Calculations on Zn6CdBeS8 (#111) with DFT (PBE) yield an elastic constant C13 of 56.36 GPa, an elastic constant C33 of 98.49 GPa, an elastic constant C44 of 43.34 GPa, a Poisson's ratio (Hill average) of 0.299, a longitudinal speed of sound in a polycrystal of 5.314 km/s and a transverse speed of sound in a polycrystal of 2.844 km/s.
Experimentally, Ge2Sb2Te5 (layered tetradymite-like, P-3m1) has a formation enthalpy of -96.16 kJ/mol, or -0.1107 eV/atom (298 K, silver-saturated, extrapolated from 455-505 K, EMF of galvanic cells). Calculations on GST (Ge2Sb2Te5) (#8) with DFT-LDA yield a formation energy of -0.1 eV per atom.
With DFT (PBEsol), we obtain for monoclinic hafnium oxide (#14) (ε_biax = -0.75% in the (001) plane) an electron effective mass of 1.22 electron masses.
Calculations on Pd2Ni2GeSi3 (Pm) (+3% biaxial strain in the (001) plane) with AM05 yield a volume of 14 Å³ per atom.